DFT results

* Zr2TiS4Se2 (Cm), neutral S vacancy (site 4 of 4), 36-atom cell: HLE16 net spin moment of the cell 2.002 μB, largest spin moment on one atom 0.895 μB
* Ti5MoCu2 (I4/mmm), neutral V(Mo) center, supercell of 32 atoms: DFT-HSE06 density of states within about 0.4 eV of the Fermi level 0.973 states/eV per atom
* Y2ScC (C2/c): PET-OMAD-S (machine-learned potential) transverse speed of sound in a polycrystal 2.783 km/s, elastic Debye temperature 325.9 K
* Ga2AlN3 (Cc), C substituting for N (site 2 of 3), 1 in 24: DFT-r2SCAN net spin moment of the cell 1 μB, largest spin moment on one atom 0.416 μB
* Hf5IrGa2 (Fmmm), Sc(Hf) center (6-fold site), on 1 of 20 sublattice sites: DFT-HSE06 (remark: doubtful: it includes the strain energy of another functional's geometry) substitution energy -0.08 eV
* Rh2ZnGe(110) surface (Fm-3m), 8.4 Å thick: DFT-r2SCAN calculated band gap 0.00 eV
* NbGe(001) surface (P213), 15.3 Å thick: DFT-PBEsol surface energy 1.92 J/m²
* Sc3Ru2Pt, (101) film, about 12 Å thick ({310} on the underlying cubic axes), with Rh for the outermost Ru: DFT-r2SCAN work function 3.27 eV
* Ti4SbN2S (P-6m2): PET-MAD-S 1.6 (machine-learned potential) bulk modulus 148 GPa
* ZrCuSiP (P4/nmm), Zn(Cu) center, on 1 of 8 sublattice sites: WC density of states within about 0.4 eV of the Fermi level 0.230 states/eV per atom
* Cs2UI6 (P-3m1), (10-10) surface, 7.1 Å film: DFT-r2SCAN magnetic moment 0.22 μB per atom
* ZrTiPdIn(110) surface (P4mm), 10.6 Å thick: rev-vdW-DF2 (remark: doubtful: it includes the strain energy of another functional's geometry) surface energy 1.53 J/m²
* SrAgBi (P63mc), (11-20) surface, 4.9 Å film: DFT-r2SCAN calculated smallest direct gap 0.420 eV
* Nb2MoNi(110) surface (P4/mmm), 6.8 Å thick: DFT-HSE06 density of states within about 0.2 eV of the Fermi level 0.707 states/eV per atom
* CdSbP(100) surface (C2), 8.8 Å thick: DFT-HSE06 surface energy 0.48 J/m²
* Zr3O (P-31c): DFT-r2SCAN formation energy -1.53 eV per atom
* GaTeSiAs (P3m1), 2D form, 4-layer: vdW-DF-C09 (remark: doubtful) ionization energy 5.20 eV
* Y3ScC2Se2(11-20) surface (P3m1), 7.3 Å thick: DFT-PBEsol calculated band gap 0.88 eV
* Ca2Cu4GeAs3 (P-4m2), neutral As vacancy (5-fold site), 30-atom cell: SCAN+rVV10 density of states within about 0.4 eV of the Fermi level 0.298 states/eV per atom
* ScAg5O9 (P1), far pair: DFT-PBEsol interaction energy of the pair (negative for attraction) -0.154 eV
* dititanium carbide, slab cut parallel to the (100) plane, ~10 Å thick, outermost Ti replaced by Cr: rMS-RPBEl magnetic moment 0.45 μB per atom
* IrRhAl2 (Fm-3m): r2SCAN+SOC formation energy -1.09 eV per atom
* FePt2Ni, slab cut parallel to the (100) plane, ~9 Å thick, outermost Fe replaced by Mn: DFT-r2SCAN work function 4.77 eV
* ordered Mg0.5Zn0.5O (Pmc21), neutral V(Mg) center (site 1 of 2), supercell of 32 atoms: DFT-r2SCAN net spin moment of the cell 2 μB, largest spin moment on one atom 0.473 μB